At the PBEsol level, Ga8P3Sb5 (P3m1) shows a formation energy of -0.14 eV per atom.
According to TASK, Au2N2C2SO (Pm) (on the lattice of Ag2N2C2SO) (remark: doubtful) has a hole mass (harmonic mean over directions) of 1.639 m_e.
At the GFN1-xTB (tight binding) level, 27H-SiC (P3m1) (-0.5% biaxial strain in the (0001) plane) shows a theoretical band gap of 2.25 eV. When unstrained SiC (4H, P63mc) is measured, the band gap is 3.26 eV (300 K).
At the r2SCAN level, V8W (I4/mmm) shows an elastic constant C33 of 313.3 GPa, an elastic constant C44 of 27.63 GPa, a Poisson's ratio (Hill average) of 0.397, a longitudinal speed of sound in a polycrystal of 5.752 km/s, a transverse speed of sound in a polycrystal of 2.374 km/s and an elastic Debye temperature of 335.5 K.
According to r2SCAN, Y2AgGe6 (Amm2) has a formation energy of -0.33 eV per atom.
According to r2SCAN+rVV10, YCoGa5 (P4/mmm) has a formation energy of -0.47 eV per atom.
According to PBEsol, AgCuBi (I4/mmm) (-2.4% uniaxial strain along [100]) has a volume of 19.3 Å³ per atom.
According to PET-OMat-S (machine-learned potential), La5P4Sb (C2/m) has a bulk modulus of 65 GPa.
According to TPSS, In3Al2P3As2 (R3m) has a theoretical smallest direct gap of 0.835 eV.
According to r2SCAN, SrPdO3 (P63/mmc) has a mean electron effective mass of 0.99 electron masses.
At the HSE06 level, CsMnBr3 (P63/mmc) (+1% biaxial strain in the (0001) plane) (remark: not the ground state) shows a net magnetic moment of 1.00 μB per atom.
At the PET-OMat-S (machine-learned potential) level, Zr2Co2Li (Immm) (-1% uniaxial strain along [010]) shows an energy relative to the unstrained cell of 0.492 meV/atom and a uniaxial stress, positive in tension of -1.029 GPa.